Computed values

| Compound | System | Method | Remark | Result |
|---|---|---|---|---|
| pristine monoclinic HfO2(-111) slab after adding 5.3 HF per nm² as adsorbate | reaction HF(g) → HF(surface, split or whole), surface area of 1.31 nm² per cell | r2SCAN+rVV10 | not checked against measurements; a rebuilt layer, which a real surface needn't reach | mean energy change of the reaction on going from zero to this coverage -1.96 eV; incremental reaction energy, averaged from 3.1 per nm² up to this coverage -1.77 eV |
| m-ZrO2(-111) with 4.5 bridging OH nm⁻², after Cl substitution of 3.0 OH nm⁻² | reaction OH(surface) + HCl(g) → Cl(surface) + H2O(g), surface area of 1.33 nm² per cell | RPBE//r2SCAN+rVV10 | not checked against measurements | mean energy change of the reaction on going from zero to this coverage -0.38 eV; incremental reaction energy, averaged from 1.5 per nm² up to this coverage -0.24 eV |
| initially bare Si0.5Ge0.5(100), with buckled dimers (p(2×2)), after adsorbing 6.5 F per nm² | reaction 1/2 F2(g) → F(surface), surface area of 1.23 nm² per cell | (RPA+rSE)@PBEsol//r2SCAN+rVV10 | r2SCAN+rVV10 missed its lab check on metals; a rebuilt layer, which a real surface needn't reach; one random arrangement of the alloy | mean energy change of the reaction on going from zero to this coverage -4.42 eV |
| initially clean a-Al2O3 after O → 2 Cl exchange at 0.9 O sites per nm² | reaction O(surface) + 2 HCl(g) → 2 Cl(surface) + H2O(g), surface area of 1.11 nm² per cell | r2SCAN+rVV10 | not checked against measurements; a rebuilt layer, which a real surface needn't reach; one patch of a glass that a learned potential made | mean energy change of the reaction on going from zero to this coverage -2.23 eV |
| aluminum (110) surface, bare before adsorption, with 6.7 × 10¹⁴ F atoms/cm² adsorbed | reaction HF(g) → F(surface) + 1/2 H2(g), surface area of 0.90 nm² per cell | rev-vdW-DF2//r2SCAN+rVV10 | r2SCAN+rVV10 missed its lab check; a rebuilt layer, which a real surface needn't reach | mean energy change of the reaction on going from zero to this coverage -1.85 eV |
| initially bare Ag(100), after adsorbing 9.0 Br per nm² | reaction HBr(g) → Br(surface) + 1/2 H2(g), 1.33 nm² cell | rev-vdW-DF2//r2SCAN+rVV10 | r2SCAN+rVV10 missed its lab check; a rebuilt layer, which a real surface needn't reach | mean energy change of the reaction on going from zero to this coverage -0.87 eV |
| rearranged form of bare β-Si3N4(0001), after replacing 2.7 N per nm² by 3 Cl each | reaction N(surface) + 3 HCl(g) → 3 Cl(surface) + NH3(g), 1.50 nm² cell | (RPA+rSE)@PBEsol//r2SCAN+rVV10 | not checked against measurements; a rebuilt layer, which a real surface needn't reach; its edge-sharing tetrahedra may be unusually reactive | mean energy change of the reaction on going from zero to this coverage -5.04 eV |
| HF-covered AlN(10-10) (1.1 HF/nm², initially bare) | reaction HF(g) → HF(surface, split or whole), surface area of 0.93 nm² per cell | HSE06//r2SCAN+rVV10 | not checked against measurements | mean energy change of the reaction on going from zero to this coverage -3.47 eV |
| initially bare Ru(0001), after adsorbing 5.3 H per nm² | reaction 1/2 H2(g) → H(surface), 0.76 nm² cell | RPBE//r2SCAN+rVV10 | r2SCAN+rVV10 missed its lab check | mean energy change of the reaction on going from zero to this coverage -0.45 eV; incremental reaction energy, averaged from 4.0 per nm² up to this coverage -0.42 eV |
| surface formed by adsorbing H atoms on bare amorphous InGaZnO4 at an areal density of 15.5 nm⁻² | reaction 1/2 H2(g) → H(surface), surface area of 1.16 nm² per cell | HSE06//r2SCAN+rVV10 | not checked against measurements; a rebuilt layer, which a real surface needn't reach; electrons probably enter the slab's conduction band, so it's sensitive to the cell and method; one patch of a glass that a learned potential made | mean energy change of the reaction on going from zero to this coverage -0.30 eV; incremental reaction energy, averaged from 12.0 per nm² up to this coverage 0.03 eV |
| reconstructed hydroxylated hexagonal La2O3(0001) (OH-terminated) with 0.8 OH/nm² replaced by F | reaction OH(surface) + HF(g) → F(surface) + H2O(g), surface area of 1.20 nm² per cell | RPBE//r2SCAN+rVV10 | not checked against measurements | mean energy change of the reaction on going from zero to this coverage -0.98 eV |
| molybdenum (110) surface, bare before adsorption, with 7.2 × 10¹⁴ Br atoms/cm² adsorbed | reaction 1/2 Br2(g) → Br(surface), surface area of 0.84 nm² per cell | RPBE//r2SCAN+rVV10 | r2SCAN+rVV10 missed its lab check | mean energy change of the reaction on going from zero to this coverage -2.07 eV; incremental reaction energy, averaged from 4.8 per nm² up to this coverage -1.59 eV |
| (2×1)-reconstructed Si(100) with one H on every dimer atom after H→Br exchange of 5.1 per nm² | reaction H(surface) + HBr(g) → Br(surface) + H2(g), surface area of 1.18 nm² per cell | RPBE//r2SCAN+rVV10 | r2SCAN+rVV10 missed its lab check on metals | mean energy change of the reaction on going from zero to this coverage -0.61 eV; incremental reaction energy, averaged from 3.4 per nm² up to this coverage -0.47 eV |
| H-adsorbed monolayer MoS2 at a coverage of 1.4 H nm⁻² | reaction H(g) → H(surface), surface area of 1.40 nm² per cell | r2SCAN+rVV10 | not checked against measurements | mean energy change of the reaction on going from zero to this coverage -0.84 eV |
| initially bare rutile SnO2(110), after replacing 7.0 O per nm² by 2 Cl each | reaction O(surface) + 2 HCl(g) → 2 Cl(surface) + H2O(g), 1.29 nm² cell | HSE06//r2SCAN+rVV10 | not checked against measurements; a rebuilt layer, which a real surface needn't reach; sensitive to the slab's thickness | mean energy change of the reaction on going from zero to this coverage -0.70 eV; incremental reaction energy, averaged from 4.7 per nm² up to this coverage 0.74 eV |
| 4H-SiC(0001), with one H on each top Si atom, after adsorbing 1.0 O per nm² | reaction H2O(g) → O(surface) + H2(g), surface area of 0.98 nm² per cell | rev-vdW-DF2//r2SCAN+rVV10 | r2SCAN+rVV10 missed its lab check on metals; on the hexagonally stacked one of this polytype's two terraces | mean energy change of the reaction on going from zero to this coverage -0.88 eV |
| clean p(2×2)-reconstructed Ge(100) surface with asymmetric (buckled) dimers after uptake of 1.6 F atoms/nm² | reaction F(g) → F(surface), surface area of 1.28 nm² per cell | rev-vdW-DF2//r2SCAN+rVV10 | r2SCAN+rVV10 missed its lab check on metals | mean energy change of the reaction on going from zero to this coverage -4.72 eV |
| hydroxyl-terminated cubic bixbyite Y2O3(111) carrying 3.1 bridging OH groups per nm², after 1.0 OH groups per nm² were each replaced by one Cl | reaction OH(surface) + HCl(g) → Cl(surface) + H2O(g), surface area of 1.94 nm² per cell | r2SCAN+rVV10 | not checked against measurements | mean energy change of the reaction on going from zero to this coverage -1.08 eV; incremental reaction energy, averaged from 0.5 per nm² up to this coverage -1.06 eV |
| β-Ga2O3 (010) facet (fluorinated, rearranged, F in terminal and bridging positions) after an areal HF uptake of 5.8 nm⁻² | reaction HF(g) → HF(surface, split or whole), surface area of 1.37 nm² per cell | HSE06//r2SCAN+rVV10 | not checked against measurements; a rebuilt layer, which a real surface needn't reach | mean energy change of the reaction on going from zero to this coverage -0.90 eV; incremental reaction energy, averaged from 4.4 per nm² up to this coverage -1.00 eV |
| tungsten (110) surface, bare before adsorption, with 21.2 × 10¹⁴ F atoms/cm² adsorbed | reaction 1/2 F2(g) → F(surface), surface area of 0.85 nm² per cell | r2SCAN+rVV10 | this method missed its lab check; a rebuilt layer, which a real surface needn't reach | mean energy change of the reaction on going from zero to this coverage -3.89 eV; incremental reaction energy, averaged from 14.2 per nm² up to this coverage -3.35 eV |
| hydroxylated α-cristobalite SiO2(101) (4.9 single silanols/nm²) after adsorption of 0.6 HCl/nm² | reaction HCl(g) → HCl(surface, split or whole), surface area of 1.63 nm² per cell | RPBE//r2SCAN+rVV10 | not checked against measurements | mean energy change of the reaction on going from zero to this coverage -0.23 eV |
| platinum (110) surface, bare before adsorption, with 2.3 × 10¹⁴ Cl atoms/cm² adsorbed | reaction HCl(g) → Cl(surface) + 1/2 H2(g), surface area of 0.87 nm² per cell | r2SCAN+rVV10 | this method missed its lab check; its electronic state is in doubt; r2SCAN+rVV10's magnetism here may be an artefact | mean energy change of the reaction on going from zero to this coverage -1.23 eV |
| initially bare Ni(111), after adsorbing 6.4 S per nm² | reaction S(g) → S(surface), 0.62 nm² cell | rev-vdW-DF2//r2SCAN+rVV10 | r2SCAN+rVV10 missed its lab check; its electronic state is in doubt | mean energy change of the reaction on going from zero to this coverage -5.12 eV |
| fluorine-modified In2O3(111) (bixbyite, bare starting surface, 5.1 substitutions/nm², each replacing one O with 2 F) | reaction O(surface) + 2 HF(g) → 2 F(surface) + H2O(g), surface area of 1.78 nm² per cell | rev-vdW-DF2//r2SCAN+rVV10 | not checked against measurements; a rebuilt layer, which a real surface needn't reach | mean energy change of the reaction on going from zero to this coverage -1.39 eV; incremental reaction energy, averaged from 3.4 per nm² up to this coverage -1.13 eV |
| rearranged form of bare C54-TiSi2(001), after adsorbing 7.7 H per nm² | reaction 1/2 H2(g) → H(surface), surface area of 1.57 nm² per cell | r2SCAN+rVV10 | not checked against measurements; a rebuilt layer, which a real surface needn't reach | mean energy change of the reaction on going from zero to this coverage -0.19 eV; incremental reaction energy, averaged from 5.1 per nm² up to this coverage -0.15 eV |
| copper (110) surface, bare before adsorption, with 1.4 × 10¹⁴ Cl atoms/cm² adsorbed | reaction HCl(g) → Cl(surface) + 1/2 H2(g), surface area of 0.72 nm² per cell | RPBE//r2SCAN+rVV10 | r2SCAN+rVV10 missed its lab check | mean energy change of the reaction on going from zero to this coverage -0.93 eV |
| NiAl (110) surface, bare before adsorption, with 26.0 × 10¹⁴ H atoms/cm² adsorbed | reaction 1/2 H2(g) → H(surface), surface area of 0.92 nm² per cell | rev-vdW-DF2//r2SCAN+rVV10 | r2SCAN+rVV10 missed its lab check; a rebuilt layer, which a real surface needn't reach | mean energy change of the reaction on going from zero to this coverage 0.04 eV; incremental reaction energy, averaged from 17.3 per nm² up to this coverage 0.35 eV |
| gold (100) surface, bare before adsorption, with 0.7 × 10¹⁴ Br atoms/cm² adsorbed | reaction 1/2 Br2(g) → Br(surface), surface area of 1.34 nm² per cell | rev-vdW-DF2//r2SCAN+rVV10 | r2SCAN+rVV10 missed its lab check | mean energy change of the reaction on going from zero to this coverage -1.27 eV |
| GaN (10-10) surface, bare before adsorption, with 6.1 × 10¹⁴ F atoms/cm² adsorbed | reaction HF(g) → F(surface) + 1/2 H2(g), surface area of 0.99 nm² per cell | rev-vdW-DF2//r2SCAN+rVV10 | not checked against measurements; a rebuilt layer, which a real surface needn't reach | mean energy change of the reaction on going from zero to this coverage -0.42 eV |
| initially bare TiN(100), after adsorbing 2.8 Br per nm² | reaction 1/2 Br2(g) → Br(surface), 0.71 nm² cell | RPBE//r2SCAN+rVV10 | not checked against measurements | mean energy change of the reaction on going from zero to this coverage -1.78 eV; incremental reaction energy, averaged from 1.4 per nm² up to this coverage -1.64 eV |
| initially bare InP(110), after adsorbing 2.7 H per nm² | reaction H(g) → H(surface), 1.47 nm² cell | RPBE//r2SCAN+rVV10 | r2SCAN+rVV10 missed its lab check on metals | mean energy change of the reaction on going from zero to this coverage -2.32 eV |
| initially bare MgO(100), after adsorbing 0.7 HBr per nm² | reaction HBr(g) → HBr(surface, split or whole), 1.41 nm² cell | (RPA+rSE)@PBEsol//r2SCAN+rVV10 | not checked against measurements | mean energy change of the reaction on going from zero to this coverage -1.26 eV |